Within PET-OMat, anharmonic (SCPH), static frequency at 300 K, on a structure that the potential relaxed and DFT didn't, NdCoSi3 (space group I4mm, #107) (temperature: 300) is found to have a static-limit frequency of the softest q = 0 optical phonon at 300 K from SCPH with a machine-learned force field of 132 cm⁻¹. Hf2NbIn (space group P4/mmm, #123) (temperature: 300) was studied in PET-MAD, anharmonic (SCPH), static frequency at 300 K, on a structure that the potential relaxed and DFT didn't, where its static-limit frequency of the softest q = 0 optical phonon at 300 K from SCPH with a machine-learned force field equals 91 cm⁻¹. Within PET-OMAD, anharmonic (SCPH), static frequency at 300 K, on a structure that the potential relaxed and DFT didn't, Li2AgAl2 (space group R-3m, #166) (temperature: 300) is found to have a static-limit frequency of the softest q = 0 optical phonon at 300 K from SCPH with a machine-learned force field of 155 cm⁻¹.